DFT results

With DFT (r2SCAN), we obtain for the (11-20) surface of MgBeZn2Te4 (P3m1) (8.5 Å film) an ionization potential of 5.69 eV.